Simulation summary

At the GGA-PBE level, Mo2N3Ti (P63/mmc, hexagonal) shows a ΔEf of -0.8 eV/atom.
According to SevenNet-0 (machine-learned potential), Ge2SeSn4Te5 (P3m1, trigonal) has a ΔEf of -0.3 eV/atom.
According to MACE-MPA-0 (machine-learned potential), CoIrRuW (Pmmm, orthorhombic) has a ΔEf of -0.1 eV/atom.
At the GGA-PBEsol level, L10 CoPt (P4/mmm) shows a ΔEf of -0.1 eV/atom.
According to SCAN, AlB2-type tantalum diboride (remark: doubtful: it includes the strain energy of another functional's geometry) has a ΔEf of -0.6 eV/atom. When TaB2 (P6/mmm) is measured, the formation enthalpy is -52 kcal/mol (AlB2 type, 298 K).
At the RPBE level, C2MoTi (R-3m, rhombohedral) (remark: doubtful: it includes the strain energy of another functional's geometry) shows a ΔEf of -0.5 eV/atom.
At the r²SCAN level, NbBGe2 (P3m1) shows a ΔEf of 0.2 eV/atom.
At the PET-MAD-S 1.6 (machine-learned potential) level, CdZn3Te4 (P-4m2) shows a ΔEf of -0.6 eV/atom.
At the MACE-MPA-0 (machine-learned potential) level, HfN (P63/mmc) shows a ΔEf of -1.4 eV/atom. Measurements on HfN (cubic, Fm-3m) find a formation enthalpy of -88.24 kcal/mol, or -1.913 eV/atom.
At the MACE-MPA-0 (machine-learned potential) level, CdGaIn3O8Zn (R3m, rhombohedral) shows a ΔEf of -1.7 eV/atom.
At the GGA-PBE level, Rb2Pd3Te4 (Fddd) (remark: doubtful: it includes the strain energy of another functional's geometry) shows a ΔEf of -0.6 eV/atom.
At the GGA-PBE level, a sheet of AuSb shows a ΔEf of 0.3 eV/atom.